First-principles data

## Co4 Ni3(100) in Immm, orthorhombic, 6.1 Å film
r²SCAN+rVV10 results
remark: doubtful: it includes the strain energy of another functional's geometry
γ_surf: 2.85 J m⁻²

## Y3Ir in Pnma, (010) surface, 4.6 Å film
PET-OMat-S (machine-learned potential) results
γ_surf: 0.85 J m⁻²

## Mo1 Nb3 W4(110) in P4mm, tetragonal, 6.7 Å film
DFT-HSE06 results
remark: doubtful: it includes the strain energy of another functional's geometry
γ_surf: 3.27 J m⁻²

## Ba1 Ga2 Ge2(101̄1) in P3̄m1, trigonal, 10.0 Å film
r²SCAN+rVV10 results
remark: doubtful: it includes the strain energy of another functional's geometry
γ_surf: 0.52 J m⁻²